compound; space group; system; theory; remark; result; experiment
Ta5NbC6; P2/m; -; TPSS; doubtful: it includes the strain energy of another functional's geometry; formation energy -0.7 eV per atom; -
SiGe; P2_1/m, no. 11; biaxially strained by +2% in the (001) plane ({110} in cubic notation); PBEsol; -; "length of lattice vector a 5.644 Å; b-axis length 4.002 Å; lattice constant c 7.774 Å"; -
TiW; Cmmm; (100) surface, 11.0 Å film; r2SCAN; -; "mean nearest-neighbour distance 2.674 Å; height difference between the highest and lowest nuclei in the film 9.372 Å; shortest nearest-neighbor distance 2.608 Å"; -
GaBP2; R3m, no. 160; Zn at the Ga position, +1% (0001) biaxial strain ({111} of the parent cubic lattice), 1 out of 7 replaced; PET-OMat-S (machine-learned potential); -; substitutional energy 0.5 eV; -
HfSiO4; I41/amd; (110) surface, 7.0 Å film; PBE0@PBE; -; E_vac − E_VBM 9.5 eV; -
WGeSi; I4mm, no. 107; -; PET-OMAD-S (machine-learned potential); -; formation energy -0.2 eV per atom; -
TiTaSi2; Immm, no. 71; (100)-oriented surface, 3.6 Å thick film; PBEsol; doubtful; near-Fermi-level density of states (DOS, window half-width ≈ 0.2 eV) 0.965 states/eV per atom; -
zinc blende AlP; F-43m, no. 216; neutral missing Al atom, supercell of 54 atoms; vdW-DF-C09; doubtful: the moment doesn't fit the electron count, so bands are partly filled on this k-mesh; "net spin magnetisation per cell 1.25 μB; largest atomic spin magnetic moment 0.214 μB"; -
ScCu2InO4; P-3m1; N substituting for O (site 1 of 2), 1 in 16; r2SCAN; -; "length of lattice vector a 3.269 Å; lattice constant c 11.52 Å; d_avg (doped site to nearest atom) 1.766 Å; relative change in mean atomic volume 0.307 %"; -
B1 AlN; -; C at the N position, with 6.25% carbon; HSE06; -; "calculated largest E_g near the Fermi energy 5.075 eV; calculated occupied-unoccupied gap 0.000 eV; net spin magnetisation per cell 1 μB; largest atomic spin magnetic moment 0.203 μB"; undoped AlN (phase not stated): band gap 6.2 eV (298 K, second group's measurement, ±0.1 eV, optical absorption)
BAlNP; R3m; O substituting for N, 1 in 7; PBEsol; -; "length of lattice vector a 3.151 Å; lattice constant c 15.94 Å; d_avg (doped site to nearest atom) 1.745 Å; relative change in mean atomic volume -0.148 %"; -
CuZn2ScS4; I-42m, no. 121; -; PBEsol; -; "length of lattice vector a 5.334 Å; lattice constant c 11.10 Å; density 3.866 g/cm³; mean nearest-neighbour distance 2.314 Å; average distance from Zn to its 4 nearest neighbors 2.324 Å"; -
ZnFeNiO4; Imma; neutral Fe vacancy, 28-atom cell, from the pure elements; PBE; -; formation enthalpy 3.8 eV; -
Hf2ZrSe3Te3; P3m1; Ti substituting for Hf (site 2 of 2), 1 in 8; PBE+D3(BJ); -; substitutional energy 0.6 eV; -
marcasite-type RuSb2; -; Sn at the Sb position, sublattice concentration 1/16; PBE; doubtful: it includes the strain energy of another functional's geometry; substitutional energy 0.5 eV; -
BaCrO2; P4/mmm; Bi substituting for Cr, 1 in 8; PBE; doubtful; substitutional energy 1.5 eV; -
c-BN; -; (110)-oriented surface, 5.1 Å thick film; revTPSS; doubtful: it includes the strain energy of another functional's geometry; surface energy γ 2.8 J/m^2; -
CoRh; P4/mmm, no. 123; (110)-oriented surface, 7.5 Å thick film; LDA; -; "near-Fermi-level density of states (DOS, window half-width ≈ 0.2 eV) 1.723 states/eV per atom; spin polarization near E_F -17.92 %; largest atomic spin magnetic moment 1.786 μB"; -
Bi2Se; P-3m1, no. 164; neutral missing Bi atom (site 2 of 4), 36-site supercell, μ_Se at the Se-rich limit; revTPSS; doubtful: it includes the strain energy of another functional's geometry; formation enthalpy 1.2 eV; -
Au; -; film with its surfaces parallel to the (110) planes, thickness ~13 Å, Pt replacing the outermost Au atoms; r2SCAN; -; near-Fermi-level density of states (DOS, window half-width ≈ 0.2 eV) 0.534 states/eV per atom; -
Ge2SeTe; P2_1/m, no. 11; -; LDA+SOC; -; calculated band gap E_g 0.2 eV; -
FeNi2; I4/mmm, no. 139; (100)-oriented surface, 6.3 Å thick film; PBE; -; surface energy γ 2.3 J/m^2; -
SnGe; R-3m; (0001) surface, 7.2 Å film, hydrogen-capped; PBE; -; "slab thickness between the outermost non-H nuclei 4.173 Å; shortest distance between non-H atoms 2.478 Å"; -
InGa2AlAs4; Pm, no. 6; -; PBE; -; calculated occupied-unoccupied gap 0.041 eV; -